DFT results

AgC4N3 in Ima2, Hg substituting for Ag, 1 in 4 by BEEF-vdW (remark: doubtful: it relaxed to a cell whose proportions differ from the given one's by over 8%) → cell spin magnetic moment 0.946 Bohr magnetons, largest single-site spin moment (m_max) 0.328 Bohr magnetons
Bi2 O6 Sr1 in P6₃/mcm, (101̄1) slab, 8.8-Å-thick slab by HSE06 hybrid DFT → valence band maximum below the vacuum level 8.4 eV
Hf1 Pt1 Se3 Te1 in C2/m, isolated sheet, 2-layer by r2SCAN+rVV10 → electronic DOS in a window of about ±0.2 eV centered on the Fermi energy 0.189 states/eV per atom
As2 S1 Sc3 in Immm, (001) slab, 11.3-Å-thick slab by r2SCAN meta-GGA → electronic DOS in a window of about ±0.2 eV centered on the Fermi energy 0.448 states/eV per atom
As1 C1 Ti2 in R3̄m, (112̄0) slab, 4.8-Å-thick slab by r2SCAN meta-GGA → electron work function 4.4 eV
BaCaSi in Pnma, (100) surface, 8.4 Å film by r2SCAN+rVV10 → electron work function 3.6 eV
CaWO₄ (calcium tungstate) in C2/c by HISS → calculated widest DOS gap near the Fermi level EF 6.702 eV, calculated energy gap between occupied and unoccupied states 6.702 eV
AgGa2Se4 in P-42m, neutral Ga vacancy, 28-atom cell, from the pure elements by MACE-MPA-0 (machine-learned potential) → E_f 3.3 eV
Ag4 Au4 Ga2 Sb1 in C2/m by r2SCAN meta-GGA → bulk modulus B0 89 GPa
Ag2 Mg6 Pt1 in P3̄m1, (101̄1) slab, 14.7-Å-thick slab by HSE06 hybrid DFT → electron work function 3.4 eV
Ba3 Si4 Zn4 in Immm, neutral zinc vacancy (V_Zn) (3-fold site), 33 atoms per supercell, pure elements as reference by AM05 (remark: doubtful: it includes the strain energy of another functional's geometry) → E_f 1.2 eV
Nb2 Pt6 Ta1 W3 in C2/m by r2SCAN meta-GGA → theoretical density 18.38 g cm⁻³, average distance from each atom to its closest neighbor 2.759 Å, lattice parameter a 7.820 Å, unit-cell parameter b 8.229 Å, lattice parameter c 6.183 Å, ∠(a, c) of the conventional cell 108.5 deg
Ag1 Cu8 in R3̄ by PET-MAD-S 1.6 (machine-learned potential) → C44 41.44 GPa, ν (Hill average) 0.338, longitudinal sound velocity vl (polycrystalline) 4.512 km/s, speed of sound (shear waves, polycrystal) 2.234 km/s, θD from elastic constants 324.6 K
C1 Ge7 Si4 Sn4 in P1, antimony on the silicon site (Sb_Si) (site 4 of 4), 1 out of 8 by BEEF-vdW → calculated energy gap between occupied and unoccupied states 0.000 eV
Sc2S3 in Fddd, (100) surface, 3.7 Å film by r2SCAN+rVV10 → valence band maximum below the vacuum level 6.2 eV
S6 Sn2 Zr1 in P3̄1m, iodine on the sulfur site (I_S), 1 out of 18 by r2SCAN+D3(BJ) → substitution energy E_sub 0.1 eV